Task: estimate the r2SCAN+U result for a (1 0 1)-oriented surface of tetragonal Sr2MnTeO6 [I4/m, tetragonal] (outermost layer a half-occupied layer of Mn, subsurface O).
Answer: m_loc of the uppermost Mn sites 3.80 Bohr magnetons

Q: What does r²SCAN give for a (1 1 0)-oriented surface of cubic Ca6NbO8 [Fm-3m, cubic] (outermost layer a half-occupied layer of Ca, subsurface 2 O)?
A: The m_loc of the uppermost Nb sites is 0.00 Bohr magnetons.

Q: What does r²SCAN give for a (0 1 0)-oriented surface of orthorhombic vanadium(II) sulfide [Cmcm, orthorhombic] (outermost layer S, subsurface 2 V)?
A: The m_loc of the uppermost V sites is 2.18 Bohr magnetons.

Q: What does r²SCAN give for the (10-11) surface of ScCrN2 [R-3m] (ending in half a plane of Cr over N)?
A: The m_loc of the uppermost Cr sites is 1.82 Bohr magnetons.

Task: estimate the r2SCAN+U result for a (0 1 0)-oriented surface of orthorhombic Ba4FeRuO8 [Cmmm, orthorhombic] (outermost layer Ba2O2, subsurface FeRuO4).
Answer: m_loc of the uppermost Ru sites 1.54 Bohr magnetons and m_loc of the uppermost Fe sites 3.89 Bohr magnetons

Q: What does r2SCAN+U give for a (0 0 1)-oriented surface of orthorhombic K2NaFeO3 [Cmme, orthorhombic] (outermost layer a half-occupied layer of Na, subsurface K)?
A: The m_loc of the uppermost Fe sites is 3.64 Bohr magnetons.

Task: estimate the r²SCAN result for a (1 1 0)-oriented surface of cubic Pd2MnSn [Fm-3m, cubic] (outermost layer Pd2MnSn, subsurface Pd2MnSn).
Answer: m_loc of the uppermost Mn sites 4.37 Bohr magnetons

Q: What does r²SCAN give for a (0 2 1)-oriented surface of triclinic BaRuO4F [P-1, triclinic] (outermost layer O, subsurface O, O, O and BaRuF)?
A: The m_loc of the uppermost Ru sites is 0.29 Bohr magnetons.

Task: estimate the r²SCAN result for a (2 1 1)-oriented surface of ferrite (elemental iron) (outermost layer Fe, subsurface Fe).
Answer: m_loc of the uppermost Fe sites 3.03 Bohr magnetons

Task: estimate the r²SCAN result for a (01-15)-oriented surface of rhombohedral GdCuO2 [R-3m, rhombohedral] (outermost layer a half-occupied layer of Cu, subsurface GdO2).
Answer: m_loc of the uppermost Gd sites 6.82 Bohr magnetons

Task: estimate the r2SCAN+U result for a (0 1 0)-oriented surface of monoclinic BaCo3O6 [C2/m, monoclinic] (outermost layer CoO2, subsurface BaCoO2).
Answer: m_loc of the uppermost Co sites 1.76 Bohr magnetons

Q: What does r²SCAN give for the (100) surface of MnAuSn [F-43m] (ending in half a plane of Au over MnSn)?
A: The m_loc of the uppermost Mn sites is 4.25 Bohr magnetons.